The N(i)–N(i) center in 4H-silicon carbide (4H polytype, charge -1, spin 1/2, about C1 symmetry, nucleus: C with 2 N at 1.38 to 1.40 Å and 2 Si at 1.84 to 1.86 Å, 1.38 Å from the atom with the most spin) was studied in HSE06 (remark: this charge is never the stable one), where its principal ¹³C hyperfine value (smallest in size) equals 2.64 MHz, its principal ¹³C hyperfine value (middle in size) equals -22.5 MHz, its principal ¹³C hyperfine value (largest in size) equals -26.0 MHz and its core-polarization part of the isotropic ¹³C hyperfine coupling equals -7.97 MHz. Within HSE06, As on C's site next to a vacancy of C in C [Fd-3m] (charge +1, spin 1, about D3d symmetry, nucleus: C with 4 C at 1.54 to 1.56 Å, 1.54 Å from the atom with the most spin, mean of 6 alike) is found to have a principal ¹³C hyperfine value (smallest in size) of -2.78 MHz, a principal ¹³C hyperfine value (middle in size) of -4.33 MHz, a principal ¹³C hyperfine value (largest in size) of -4.39 MHz and a core-polarization part of the isotropic ¹³C hyperfine coupling of 0.01 MHz.